First-principles data

Compound  Space group  Case  Functional  Remark  Result
amorphous InGaZnO_x (In/Ga/Zn molar ratio 1/2/1)  -  O atom (bonded to 2 In, 1 Ga and 1 Zn; 3.90 Å from the defect) at interstitial H (charge +1; as a hydroxyl; nearest metals Ga at 2.4 Å, Zn at 2.7 Å, In at 2.7 Å, Ga at 2.8 Å and In at 3.0 Å)  r²SCAN  such values missed their lab check; a learned potential made the glass  quadrupole coupling C_Q of ¹⁷O -1.91 MHz; field-gradient asymmetry η 0.55
OH-terminated amorphous Al2O3 (7.2 OH nm⁻²)  -  Mo(CO)6 adsorbed on a full inhibitor layer of methanethiol (bound by MeSH + OH* → CH3S* + H2O; 4.5 per nm²), less one molecule per cell,, 1.11 nm² cell  r2SCAN+rVV10  not checked against measurements; includes a rearrangement of the surface; one patch of a glass that a learned potential made; the slab has a lower form  molecular adsorption energy (negative if bound) -0.71 eV
low-density a-InGaZnO4 model with ρ = 5.53 g·cm⁻³  -  Ga atom (neighbours O at 1.84, 1.87 and 1.87 Å; H at 1.56 Å; nearest metal Zn at 3.14 Å; 1.56 Å from the defect) at an O vacancy holding one H (charge -1; as H on metal; the missing O was bonded to 1 In and 2 Ga; nearest metals Ga at 1.6 Å, In at 2.3 Å, Ga at 2.6 Å, Zn at 3.5 Å and Ga at 3.5 Å)  r2SCAN ΔSCF  not checked against measurements; a learned potential made the glass; metals trap two of the electrons, and in HSE06 such forms are almost never as stable as charge +1; includes a lasting rearrangement of the glass; without the cell's charged background, about 0.2 eV higher per unit of positive charge  core-level Ga 2p binding-energy shift (relative to its element's mean in the defect-free film) 0.05 eV
elementary step SiClCH3* + * → CH3* + SiCl* on Si-terminated NiSi2(111)  -  -  RPBE//rev-vdW-DF2  -  activation barrier from the adsorbed reactant 1.35 eV
interstitial H near the interface of amorphous HfO2 on amorphous InGaZn4O7  -  5.8 Å into the amorphous HfO2 from interface 2, bonded to 1 O at charge +1, bonded to 2 Hf at charge -1, Fermi level at the VBM of amorphous InGaZn4O7, against H2 molecules  r²SCAN  one site in one model; not checked against measurements  formation energy (charge 0) 2.32 eV; formation energy (charge -1) 3.59 eV
Be + Cl system (two neutral atoms in free space)  -  lowest electronic state found, the interaction energy over the bare nuclei's repulsion  scalar-relativistic r2SCAN  not checked against measurements  screening function (1.3 Å apart) 0.00151; screening function (1.4 Å apart) -0.00216; screening function (1.5 Å apart) -0.00474
gaseous IrO2F2⁺  -  singlet, cation of: difluorodioxoiridium  ωB97X-D3(BJ)  -  Ir-O distance (center to ligand) 1.647 Å; Ir-F distance (center to ligand) 1.824 Å; F-Ir-F angle 82 degrees; F-Ir-O angle 111 degrees; O-Ir-O angle 123 degrees
(2×1) Si(100) with H on every dimer atom, one each  -  etch step (*Ge)(*Si)(*SiH)SiH + H(g) → (*Si)(*SiH)SiH2 + *Ge• (H• breaking the Si-Ge back bond, from the Si side; Ge in place of one of the site's Si neighbours), 1.18 nm² cell  rev-vdW-DF2//r2SCAN+rVV10  not checked against measurements  reaction energy (from the separated reactants to the product) -1.24 eV
zinc-blende GeSi  -  Li dopant on a Ge site  HSE06  not converged with the cell's size; may be too deep  zero phonon line (hole capture at charge -2) 0.77 eV; relaxation energy (hole capture at charge -2) 0.11 eV; mean phonon energy (hole capture at charge -2) 32 meV; lower bound on the Huang Rhys factor (hole capture at charge -2) 3.5; classical barrier to nonradiative capture (hole capture at charge -2) 0.98 eV; emission peak if radiative (hole capture at charge -2) 0.66 eV
multilayer WSe2 with 4 layers arranged as AbA–BcB–CaC–AcA  -  sites lettered from the bottom, anions in capitals  HSE06 on r2SCAN+rVV10 geometries  not checked against measurements  share of the conduction band minimum on layer 1 from the bottom 22 %; share of the conduction band minimum on layer 2 from the bottom 37 %; share of the conduction band minimum on layer 3 from the bottom 29 %; share of the conduction band minimum on layer 4 from the bottom 12 %
bulk CuCl2  C2/m  etch reaction CuCl2(s) + 2 CO(g) → CuCl2(CO)2(g)  r2SCAN+rVV10  -  overall reaction energy per atom removed 0.74 eV
gas-phase reaction MoBr5 + SiH4 → MoHBr4 + SiH3Br  -  -  ωB97M(2)//PBE0-D3(BJ)  not checked against measurements  activation enthalpy at 298 K (one step, from separated reactants) 53.9 kJ/mol